Q: What does B3PW91 give for NaPbIrH₆ (F-43m)?
A: The calculated largest Eg near the Fermi energy is 3.372 eV and the calculated energy gap between occupied and unoccupied states is 3.372 eV.

Q: What does HSE06 give for a neutral phosphorus-on-gallium antisite (next to 3 As and 1 P) in Ga₂Al₅PAs₆ (Cm) (28-atom cell, from the pure elements)?
A: The formation energy is 2.93 eV.

Task: estimate the HSE06 result for a neutral zirconium vacancy in ZrCrB (P4/nmm) (24-atom cell).
Answer: DOS near EF (about ±0.4 eV) 0.391 states/eV per atom, spin polarization near the Fermi level 0.43 % and maximum atom-resolved spin moment 0.222 μ_B

Q: What does r²SCAN+rVV10 give for the Pb₂PdCl₆ (001) surface (P2₁/c) (16.1 Å film) (remark: doubtful: it includes the strain energy of another functional's geometry)?
A: The specific surface energy is 0.30 J/m^2.

Task: estimate the HSE12s result for a neutral tungsten vacancy (next to 4 Mo and 4 Ta) in TaW₄Mo₃ (Pmmm) (32-atom cell).
Answer: DOS near EF (about ±0.4 eV) 0.405 states/eV per atom

Task: estimate the HSE06 result for bismuth on the tin site in Ag₂CuSnS₄ (I-4) (1 in 4).
Answer: DOS near EF (about ±0.4 eV) 0.454 states/eV per atom

Task: estimate the PBEsol result for lanthanum on the strontium site in SrIrZn₂ (R3m) (1 in 8).
Answer: energy of substitution -0.60 eV

Q: What does r2SCAN give for the Ba₄TeI₄ (010) surface (C2/m) (4.9 Å film)?
A: The DOS near EF (about ±0.2 eV) is 0.507 states/eV per atom.